Simulation summary

Formula	Symmetry	Case	Theory	Remark	Result
LiGeBiS3	P3m1	-	PBEsol	-	lowest optical phonon at the zone centre (negative if imaginary) 60.39 cm⁻¹
Cd₃Hg₂Zn₃S₈ (cadmium mercury zinc sulfide)	P3m1	[0001] axis strained by -1.5%, remaining dimensions unchanged	r2SCAN	-	mean electron effective mass 0.14 electron masses
PdNi₂Cd intermetallic	P4/mmm	-	PET-OMat-S (machine-learned potential)	without LO-TO splitting	highest zone-center phonon frequency 226 cm⁻¹
TiSe₂ (titanium selenide)	P6₃mc	-3% equibiaxial strain in (0001), other strain components zero	HSE06+D3(BJ)	-	density of states within about 0.2 eV of the Fermi level 0.196 states/eV per atom